Computed values

L12 PtNi3 in Pm-3m, cubic by GGA-PBE → calculated energy gap 0.00 eV
In3Ga2As3Sb2 in R3m, (11-20) surface, 6.6 Å film by SCAN → IP 4.99 eV
WMo3N4 in P-6m2, hexagonal, chlorine on the nitrogen site (next to 6 Mo), 1/16 substitution by LAK → density of states within about 0.4 eV of the Fermi energy 0.394 states/eV per atom
Sr3AlN3(0001) slab in P63/m, hexagonal, film 8.0 angstroms in thickness by GGA-PBEsol → average distance from each atom to its closest neighbor 2.156 Å, z_max − z_min of the slab's atomic positions 5.544 Å, shortest interatomic distance 1.858 Å